Calculated properties

crystal, symmetry, system, functional, remark, result
Ni5Se2Si, I4/mmm, "freestanding sheet, 1L", PBEsol+DMFT, -, maximum long-time d-shell magnetic moment in the paramagnetic phase 0.098 μ_B; largest instantaneous d-shell magnetic moment 1.024 μ_B; quasiparticle mass enhancement factor m*/mb 1.338
Mg2Zn3S3O2, P1, -, r2SCAN, -, me* 0.24 m_e
CHfSZr, P-6m2, "fluorine substituting for carbon (F_C), 1 in every 8 substituted", r2SCAN+SOC, -, substitutional energy 0.24 eV
B4P3Sb, Amm2, "neutral phosphorus monovacancy (V_P) (site 1 of 2), 64-atom supercell, referenced to the pure elements", r2SCAN+rVV10, -, formation enthalpy 2.24 eV
CaLa2O4, Fd-3m, "neutral O vacancy, 28-atom cell", HSE06, -, calculated maximum gap around the Fermi energy 3.719 eV; calculated electronic gap between occupied and empty levels 1.077 eV
AuSnSb, Pbca, -, rMS-RPBEl, -, density of states N(E) averaged over approximately EF ± 0.4 eV 0.306 states/eV per atom
Cu2GeS4Sr, P3_221, -, r2SCAN, -, cell parameter a 6.139 Å; c 15.20 Å
AsS6Sb3, -, "neutral arsenic monovacancy (V_As) in a sheet, 40-atom supercell, referenced to the pure elements", r2SCAN, doubtful: it includes the strain energy of another functional's geometry, formation enthalpy 1.30 eV
Ti5MoCo4, P4/mmm, "Zr substituting for Ti (site 2 of 3), 1 in 20", HSE12s, -, density of states N(E) averaged over approximately EF ± 0.4 eV 0.618 states/eV per atom
Au7Cd3, C2/m, -, PBEsol, -, calculated Eg 0.00 eV
Au4In2SbSn, I4/mmm, "bismuth substituting for tin (Bi_Sn), 1 in every 4 substituted", HSE06, doubtful, substitutional energy 0.21 eV
PV3, I-4, "neutral carbon interstitial defect (C_i), cell size N_atoms = 32", r2SCAN-L, -, density of states N(E) averaged over approximately EF ± 0.4 eV 0.815 states/eV per atom
GaNi2V, I4/mmm, "tungsten substituting for vanadium (W_V), 1 in every 8 substituted", PBEsol, -, density of states N(E) averaged over approximately EF ± 0.4 eV 1.030 states/eV per atom
CdGeO3, C2/c, -, r2SCAN+D3(BJ), doubtful: it includes the strain energy of another functional's geometry, E_form -1.66 eV atom⁻¹
Co2Al5, P63/mmc, "V substituting for Al (next to 6 Al and 6 Co), 1 in 20", SevenNet-0 (machine-learned potential), -, substitutional energy 0.44 eV
MoPd7, I4/mmm, "(100) surface, 7.8 Å film", PBEsol, -, E_vac − EF 5.01 eV